Computed values

## Nb4Se3S3 (P-1), 2 + 2 superlattice
r2SCAN results
average distance between S and its 3 nearest neighbours: 2.475 angstrom